Calculated properties

polar orthorhombic (Pca21) Hf0.5Zr0.5O2 with Al on 12.5% of the cation sites and Nb on 12.5% of the cation sites, cell and ions relaxed to zero stress, single Hf12Zr12Al4Nb4O64 SQS cell, single-domain state, 1 along the long axis, 3 along P measured from the fluorite phase
functional: PBEsol
remark: not checked against measurements; functionals disagree widely
piezoelectric constant d33,f of a clamped film (along c): -6.50 pm/V

Mn at the Σ5 (001) twist grain boundary in fcc Rh, substituting for Rh, 2.77 solute atoms per nm²
functional: r²SCAN + Landauer transport
remark: this method missed its lab check on pure metals' clean boundaries; what a magnetic solute adds depends strongly on the functional; may not be converged
specific resistance added to the clean boundary's: 0.103 fΩ m²
specific resistance: 0.501 fΩ m²
mean electron reflection probability: 54.4 %
Landauer conductance per area: 1.085 ×10¹⁵ S/m²

individual Ru atom on a free-standing 1H-WS2 monolayer in which O occupies one S site of the upper S plane, adsorption minimum, atom coming from beneath the sheet
functional: r²SCAN+rVV10
Bader charge of Ru: 0.38 e
Hirshfeld moment of Ru: 1.39 μB
net spin moment: 2 μB
shortest Ru-S distance: 2.25 Å
shortest Ru-W distance: 2.71 Å

bare TiN(100) surface, reaction C4H9S* + H2 → BuSH + H* at a full inhibitor layer of butanethiol (bound by BuSH → C4H9S* + ½ H2; 5.6 per nm²), supercell area 1.78 nm², p_gas = 10 Pa
functional: transition-state theory on optB88-vdW//r²SCAN+rVV10
remark: r2SCAN+rVV10 missed its lab check on layers' densities and losses; a higher saddle may lie on the way; an unconfirmed saddle; the loss may only thin the layer; with estimated vibrations
log10 of the net rate per site in s⁻¹, ignoring competing reactions (150 °C): -9.8
log10 of the net rate per site in s⁻¹, ignoring competing reactions (250 °C): -6.2
log10 of the net rate per site in s⁻¹, ignoring competing reactions (350 °C): -3.8
log10 of the net rate per site in s⁻¹, ignoring competing reactions (450 °C): -2.2

gas-phase EI fragmentation pathway SiH2ClI + e⁻ → SiHClI + H⁺ + 2e⁻
functional: PBE0-D3(BJ)//ωB97X-D3(BJ)
remark: not checked against measurements
thermochemical threshold energy at 0 K: 17.21 eV

amorphous-phase Ga2O3, Ga atom (bonded to 5 O; 2.50 Å from the defect) at interstitial H (charge +1; as a hydroxyl; nearest metals Ga at 2.5 Å, Ga at 2.6 Å, Ga at 2.6 Å, Ga at 3.2 Å and Ga at 3.3 Å)
functional: HSE06 on r²SCAN geometries
remark: such values missed their lab check; a learned potential made the glass; the sign means little, as η is near 1
quadrupole coupling C_Q of ⁷¹Ga: -10.6 MHz

m-phase Hf0.5Zr0.5O2 (P21/c) containing aluminum at 12.5% and tantalum at 12.5% of all cations, 0 GPa, Hf12Zr12Al4Ta4O64 quasirandom supercell, single configuration
functional: r²SCAN+rVV10
effective coordination number of Ta: 6.4
mean bond length of Ta: 2.030 Å
effective coordination number of O: 3.2
mean bond length of O: 2.086 Å

4H-SiC (space group P63mc), vacancy on C's site, 4H polytype, hexagonal (h) C site, charge +2, no free-carrier scattering, 1e20 defects/cm³
functional: HSE06 (partly with r²SCAN force constants) + T-matrix and Boltzmann transport
remark: the same calculation in r2SCAN missed its lab check on dopants that give free carriers; the defect's scattering is probably a little low; from a small supercell, whose images affect the defect strongly; a lower structure may have been missed; this charge state may not be the stable one
mean phonon-defect scattering rate (2 THz): 0.54 ns⁻¹
mean phonon-defect scattering rate (3 THz): 3.7 ns⁻¹
mean phonon-defect scattering rate (4 THz): 22 ns⁻¹
mean phonon-defect scattering rate (6 THz): 290 ns⁻¹
mean phonon-defect scattering rate (8 THz): 100 ns⁻¹
mean phonon-defect scattering rate (12 THz): 99 ns⁻¹

oxygen vacancy (V_O) close to the interface between amorphous Al2O3 and amorphous InGa3Zn2O8, at a depth of 1.2 Å in amorphous Al2O3 from interface 1, with 2 Al and 1 Ga nearest neighbors, EF = E_VBM of a-InGa3Zn2O8, relative to molecular O2
functional: HSE06
remark: one site in one model; includes a wider rearrangement of the stack; not converged with the cell's size; not checked against measurements
formation energy (charge +1): 2.50 eV

an O vacancy holding one H in amorphous In-Ga oxide (In:Ga = 2:1), charge +1, with H bonded to Ga at 1.55 Å, and 2.70 Å from the nearest O
functional: r2SCAN
remark: a learned potential made the glass; this method's wavenumbers just missed their lab check
highest harmonic wavenumber of H: 1916 cm-1
Bader charge of H: -0.40 e

a 5-atom Cu cluster on bare AlN(10-10), unreacted with the surface
functional: rev-vdW-DF2
remark: the same calculation in r2SCAN+rVV10 missed its lab check
energy of the heaped or upright form less the flat-lying form: 0.25 eV

gas-phase reaction BiH2(NEtMe) → BiH + HNEtMe
functional: r²SCAN-D4//PBE0-D3(BJ)
remark: not checked against measurements; spin-orbit coupling is treated only roughly
reaction enthalpy at 298 K: -21.4 kJ/mol

the aqueous half-reaction [MoCl3(OH)(H2O)2] + H⁺ + e⁻ ⇌ [MoCl3(H2O)3]
functional: PBE0-D3(BJ)/SMD//B3LYP-D4 with 12 explicit outer waters
remark: the method's mean absolute error on like measurements is 0.19 V
standard reduction potential vs SHE: 0.38 V

hydroxylated monoclinic ZrO2(-111), with 4.5 bridging OH per nm², band of the bend of OH bonded to two Zr (the lower in wavenumber of 2 such; 3 modes per cell), 1.3 nm² cell
functional: r²SCAN+rVV10
remark: not checked against measurements
infrared intensity (per cell, field normal to the surface): 110 km/mol

bixbyite In2O3, nitrogen interstitial defect (N_i), charge +1, C1 symmetry, local vibrational mode: the only one, mainly a stretch of O-N
functional: RPBE at r²SCAN's lattice
remark: its lab check passed, but had no case like this
harmonic wavenumber: 1402 cm-1

perovskite cell of 8 SrTiO3 units with 4 of its strontium atoms replaced by calcium, one SQS realization, cell and positions fully optimized at 0 GPa, Pmm2, axes apc ≤ bpc ≤ cpc
functional: r²SCAN+rVV10
remark: this method missed its lab check; the perovskite cell's tilts and polarity may come from its cation order; the cell is polar, so this may be a frozen ferroelectric's response; omits the quantum motion that keeps real SrTiO3 non-polar
soft-mode frequency along a: 106 cm-1
soft-mode frequency along b: 55 cm-1
soft-mode frequency along c: 109 cm-1
soft-mode share of the ionic permittivity along a: 0.36
soft-mode share of the ionic permittivity along b: 0.72
soft-mode share of the ionic permittivity along c: 0.13

vacancy on an inner site of S in free-standing monolayer TiS3
functional: rev-vdW-DF2
most stable charge with Fermi level in mid gap: 1 e

(10-14)-oriented NiCl2 surface, ligand transfer Cl* + Zn(C2H5)2 → C2H5* + ZnCl(C2H5), which hands C2H5 to a top Ni atom (originally bonded to 5 Cl), 1.44 nm² slab cell
functional: r²SCAN+rVV10
remark: its electronic state is in doubt
length of the new C-Ni bond in the product: 1.93 Å

[Au(C3H4N2)(OH)] (solvent: water), linear, singlet, ligand bound by 1 ring N, protonated at ring N; ligand, in any protonation state: pyrazole
functional: B3LYP-D4/C-PCM with no outer waters
bond length from Au to the ligand's ring N: 2.029 Å
bond length from Au to hydroxide: 2.007 Å

GaN, vacancy–lithium complex (Vac_N–Li_Ga), overall spin moment 0 μB when the defect charge is +1, 1 μB when it is 0
functional: r2SCAN
remark: one charge is never the lowest (negative U); such values missed their lab check
relaxation energy (charge +1, from the geometry of charge 0): 0.81 eV
Huang Rhys factor (charge +1, from the geometry of charge 0): 37
effective phonon energy (charge +1, along the +1/0 configuration coordinate): 19 meV
relaxation energy (charge 0, from the geometry of charge +1): 0.97 eV
Huang Rhys factor (charge 0, from the geometry of charge +1): 41
effective phonon energy (charge 0, along the +1/0 configuration coordinate): 21 meV

pre-reaction complex of the gas-phase reaction MoO2Br2 + Si(OSiH3)3 → MoOBr2 + Si(O)(OSiH3)3, doublet; second reactant: a molecular model of an E′ centre, which is a threefold Si with an unpaired electron; surface modeled: silica
functional: r²SCAN-D4//ωB97X-D3(BJ)
remark: not checked against measurements
enthalpy at 298 K relative to the separated reactants: -23.3 kJ/mol

F interstitial in the (211) twin boundary of WSi2 with the C11b structure, solute coverage of one atom per 0.85 nm²
functional: RPBE
remark: not checked against measurements
Rice-Wang change in the work of separation per solute atom (negative if embrittling) (solute at its most stable site on either fracture surface): -3.76 eV

pristine Cu(111), inhibitor layer of trimethoxy(phenyl)silane (bound by SiPh(OMe)3 → SiC9H13O3* + ½ H2), in-plane cell area 1.48 nm²
functional: rev-vdW-DF2//r²SCAN+rVV10
remark: r2SCAN+rVV10 missed its lab check on layers' densities and losses; the full layer is unfavourable at 200 °C and 100 Pa; this layer may not form
reaction energy per added molecule (from 1.3 to 2 per nm²): 0.18 eV
reaction energy per added molecule (from 2 to 2.7 per nm²): 0.65 eV

polar orthorhombic (Pca21) ZrO2 with La on 6.25% of the cation sites and Mo on 3.12% of the cation sites, 0 GPa, Zr29La2MoO64 quasirandom supercell, single configuration
functional: HSE06
remark: not checked against measurements
Hill bulk modulus: 178 GPa
Hill shear modulus: 89 GPa

zinc-blende GeSi (space group F-43m), interstitial P, ordered model, charge +1, no free-carrier scattering
functional: r²SCAN + T-matrix and Boltzmann transport
remark: this method missed its lab check on dopants that give free carriers; the real, disordered material conducts heat much less well; rough, as an atom is too loosely held to be harmonic
threshold defect concentration (lowering the lattice thermal conductivity at 300 K by 10%): 4e+18 cm⁻³
threshold defect concentration (lowering the lattice thermal conductivity at 300 K by 50%): 5.7e+19 cm⁻³

the aqueous cleavage of the Si-Si bond of SiH(OH)2-SiH3 (a cluster model of silicon) by OH⁻, 3 further explicit waters, etchant at 1 mol/L, associative path
functional: r²SCAN-D4/SMD//B3LYP-D4
remark: this method missed its lab check
Gibbs energy barrier at 25 °C (largest rise from the reactants or any minimum reached first): 42.6 kJ/mol
log10 of the Eyring rate per bond in s⁻¹ (25 °C, 1 mol/L of etchant): 5.3

bare Ru(0001), reaction [C6H6N]* + Ru(cymene)(chd) → [C6H6N]Ru(cymene)* + chd (Ru(cymene)(chd) = (1,3-cyclohexadiene)(p-cymene)ruthenium) at a full inhibitor layer of aniline (bound by aniline → C6H6N* + ½ H2; 1.9 per nm²), less one molecule per cell,, 1.57 nm² cell
functional: rev-vdW-DF2//r²SCAN+rVV10
remark: not checked against measurements; from a constrained structure, not a true saddle
transition-state energy (relative to the separated reactants): -0.45 eV

oxidative addition Ru(CO)4(g) + CH3CH2I(g) → Ru(C2H5)I(CO)4(g)
functional: PBE0-D3(BJ)//ωB97X-D3(BJ)
remark: the same calculation in ωB97M-V missed its lab check on transition metals' reaction enthalpies
reaction enthalpy at 298 K: -144.8 kJ/mol

Mg (space group P6_3/mmc), 1/3[-12-10](10-11) slip
functional: RPBE on r²SCAN geometries
remark: not checked against measurements
unstable stacking fault energy (also relaxed sideways): 277 mJ/m²

gaseous As(OH)3⁺, doublet, cation of: trihydroxyarsine
functional: ωB97X-D3(BJ)
zero-point energy: 1.120 eV
lowest harmonic wavenumber: 202 cm-1
highest harmonic wavenumber: 3768 cm-1

amorphous Si3N4, surface groups: 4.3 NH2/nm² + 4.3 NH/nm², RuO4 adsorbed on a full inhibitor layer of octylphosphonic acid (bound by OctPO3H2 + NH2* → PC8H18O3* + NH3; 4.3 per nm²), in-plane cell area 1.16 nm²
functional: HSE06-D3(BJ)//r²SCAN+rVV10
remark: not checked against measurements; one patch of a glass that a learned potential made; the slab has a lower form
molecular adsorption energy (negative if bound): -0.39 eV

SiBr2I2 adsorbate on TaSi2(10-12), Si-terminated
functional: rev-vdW-DF2
remark: this method missed its lab check on binding energies
harmonic free energy of adsorption at 10 Pa (200 °C): 0.70 eV
harmonic free energy of adsorption at 10 Pa (300 °C): 0.97 eV
harmonic free energy of adsorption at 10 Pa (400 °C): 1.23 eV